crystal	system	method	remark	segregation energy relative to a substitutional site in bulk NiSi (negative = favorable segregation) [eV]
Mn substituting for Ni at the (011) twin boundary in MnP-type NiSi	substituting for Ni 2.7 Å from the boundary plane, one solute atom per 0.66 nm²	r2SCAN meta-GGA	not checked against measurements	-0.08